Tl₂InVF₆ (No. 2); r2SCAN+U; Curie–Weiss θ -0.46 K
Y5Pd2Sn (I4/mcm); DFT (r2SCAN); product of resistivity and electron mean free path along the least favourable axis 30.8 ×10⁻¹⁶ Ω m²
Rb₂Y₂PaSe₆ (No. 12); r2SCAN+rVV10 shifted to the HSE06 gap; refractive index n for 589 nm light polarised normal to (001) 2.14; real part of the refractive index for E ∥ b at 589 nm 2.44; index of refraction along a at a wavelength of 589 nm 2.44
K₄ScPu₃O₁₂ (No. 229); hybrid DFT (HSE06); computed VBM–CBM gap 1.78 eV
C₉H₃FMn₂O₆ (No. 15); r2SCAN+rVV10 shifted to the HSE06 gap; refractive index at 589 nm for light polarized at 13° to a 1.57; real part of the refractive index for E ∥ b at 589 nm 1.87; 589 nm refractive index for polarization 38° off the c-axis 1.89
MgNi₂RhB (No. 123); DFT (r2SCAN); reflectance at a wavelength of 450 nm 53 %; reflectance at a wavelength of 550 nm 60 %; reflectance at a wavelength of 633 nm 66 %; reflectance at a wavelength of 650 nm 68 %
Ba₂CuTaS₅ (No. 36); hybrid DFT (HSE06); computed minimum direct band gap 0.26 eV; computed band-gap energy (incl. SOC) 0.26 eV; computed smallest same-k valence-to-conduction gap with SOC 0.26 eV
Ba₃In₃Al₂ (No. 63); DFT (r2SCAN); per-atom electron population of the occupied Al(3p) states 2.5; centroid of the occupied Al 3p PDOS (EF = 0) -2.08 eV
La₂PdZn₄Al₃ (No. 115); DFT (r2SCAN); La-5d N(EF) per eV per La atom 0.85; La-4f N(EF) per eV per La atom 0.081; Pd-4d N(EF) per eV per Pd atom 0.21; Zn-3d N(EF) per eV per Zn atom 0.013; Al-3p N(EF) per eV per Al atom 0.37
Rb3HIBr (C2/m); r2SCAN+rVV10; electron density-of-states effective mass 1.3 m_e; conduction band effective density of states Nc at 300 K 3.8e+19 cm^-3; splitting between the lowest and second-lowest conduction bands 0.48 eV; effective mass (holes) 2.0 m_e; density-of-states mass md* for holes 3.8 m_e; hole effective density of states (Nv) at 300 K 1.9e+20 cm^-3
YHfSi (No. 129); DFT (r2SCAN); magnetic polarization J 0.007 T; spin polarization at EF -19 %
AmBr₂ (No. 62); r2SCAN+rVV10; magnetic polarization J 0.84 T
GdYCu₂O₂S₂ (No. 99); DFT (r2SCAN); convex hull distance ΔE_hull 27 meV per atom; E_coh 5.66 eV per atom; mass density 6.37 g/cm3
Li₂Co(CO₃)₂ (No. 14); r2SCAN+U shifted to the HSE06 gap; real part of the refractive index for E ∥ b at 589 nm 1.52; 589 nm refractive index for polarization 43° off the c-axis 1.52; refractive index at 589 nm for light polarized at 22° to a 1.60
Pu2C3-type Th₂C₃; DFT (r2SCAN); reflectance at a wavelength of 450 nm 55 %; reflectance at a wavelength of 550 nm 48 %; reflectance at a wavelength of 633 nm 44 %; reflectance at a wavelength of 650 nm 45 %
LaCoAuGe₂ (No. 119); DFT (r2SCAN); D(EF) with spin-orbit interaction 0.31 per eV per atom